DFT results

Co [Fm-3m] was studied in r²SCAN, where its magnetic moment per atom equals 1.84 μB per atom. As measured, Co (Fm-3m) has a saturation moment per atom of 1.8 μB (fcc).
Within r2SCAN+U, NiS2O6F2 [P-3, trigonal] (remark: the magnetic order is undecided) is found to have a magnetic moment per atom of 0.18 μB per atom.
Within r²SCAN, Ba2Rh5Sn4 [Fmmm] is found to have a V/N of 23.0 Å^3/atom.
N_{S} in Ag2CdSnSe2S2 [C2, monoclinic] was studied in r2SCAN+rVV10, against HSE06's band edges, where its acceptor level above the VBM equals 0.66 eV, its energy separation between the deepest defect level and the nearest band edge equals 0.35 eV, its defect PL peak position equals 0.46 eV and its classical capture barrier equals 0.27 eV.
Ag2MgSiTe4 [I-42m, tetragonal] was studied in r2SCAN+rVV10 (remark: with most of the surface rearranged), where its elongation of the Wulff shape equals 1, its equilibrium morphology flatness equals 1.24, its average surface energy of the equilibrium crystal shape equals 0.40 J m⁻², its formation energy E_f of 5 nm NPs equals -0.193 eV atom⁻¹ and its Wulff shape sphericity Ψ equals 0.913.
The (001) face of Ag5TlIn7 [Imm2, orthorhombic] was studied in r²SCAN, where its surface formation energy equals 0.48 J m⁻².
LiSnSe2 [R-3m, rhombohedral] was studied in HSE06, where its V/N equals 21.9 Å^3/atom.
The (001) face of Gd(SH)S [P21/m, monoclinic] was studied in r2SCAN+rVV10, where its IP equals 6.58 eV.
Within r²SCAN, NaHf3N4 [P63/mmc, hexagonal] is found to have a V/N of 12.3 Å^3/atom.
The (114) face of Al2TeSe2 [I41md, tetragonal] was studied in r²SCAN (remark: may be polar), where its surface formation energy equals 0.58 J m⁻².
Within r²SCAN, Ba5Sb2O2 [P4/mmm] is found to have a ΔE_f of -1.97 eV atom⁻¹.
The (101) face of TiAuAl2 [P4/mmm, tetragonal] was studied in r²SCAN, where its surface formation energy equals 1.77 J m⁻².
ZrVO4 [P2/c, monoclinic] was studied in r²SCAN, where its maximum local magnetic moment equals 0.75 μB, its spontaneous magnetization equals 0.00 T and its magnetic energy difference ΔE = E_other − E_FM (lowest-energy other order) equals -1 meV per magnetic atom.
Y8CN3 [R-3m, rhombohedral] was studied in r²SCAN, where its V/N equals 21.6 Å^3/atom.
LiNd(SeO4)2 [P-1] was studied in HSE06 (remark: 4f levels left out), where its computed lowest direct bandgap equals 5.81 eV.
Within r2SCAN+U, Ca8La8Mn7Fe8VO48 [P1] is found to have a mass density of 5.64 g/cc and an energy relative to the most stable decomposition products of 8 meV/atom.